{"formula": "Cd2Au", "sg": "Immm", "xc": "PBEsol", "lowest optical phonon at the zone centre (negative if imaginary) [cm⁻¹]": 90.78}
{"formula": "In2Lu6N", "sg": "Fm-3m", "xc": "PBEsol", "density of states within about 0.2 eV of the Fermi level [states/eV per atom]": 0.842, "shear modulus (Hill average) [GPa]": 47.40, "Young's modulus (Hill average) [GPa]": 117.0, "elastic constant C11 [GPa]": 125.5, "elastic constant C12 [GPa]": 47.48, "elastic constant C44 [GPa]": 53.98}